Calculated properties

Compound, Space group, Functional, Remark, Formation energy referenced to the R-3 phases of BiInO₃ and BiInS₃ [meV/atom]
Bi₂In₂S₃O₃, P1, rev-vdW-DF2, doubtful: it includes the strain energy of another functional's geometry, 88.37